Simulation summary

compound	case	functional	remark	length of the reacting H–Cl bond in the transition-state structure [Å]	length of the reacting Mo–O bond in the transition-state structure [Å]	shortest reacting O–H distance at the TS (of 3) [Å]	r$_{TS}$(O–H), longest of 3 reacting contacts [Å]	length of the reacting Mo–Cl bond in the transition-state structure [Å]
amorphous SiO$_2$ with 4.1 OH/nm²	reaction O-H* + MoO2Cl2 → O-MoO2Cl* + HCl at a full inhibitor layer of (dimethylamino)dimethyl(3,3,3-trifluoropropyl)silane (bound by SiMe2(C2H4CF3)(NMe2) + H* → SiC5H10F3* + C2H7N; 2.1 per nm²), less one molecule per cell,, 1.45 nm² cell	r2SCAN+rVV10	one patch of a glass that a learned potential made; the slab has a lower form	1.53	1.94	0.99	1.63	2.82